Calculated properties

Task: estimate the rMS-RPBEl result for a (001)-oriented film of Zr3NbBi (about 11 Å thick (on the ordered crystal's own axes), with Sb for the outermost Bi).
Answer: electronic DOS in a window of about ±0.2 eV centered on the Fermi energy 1.272 states/eV per atom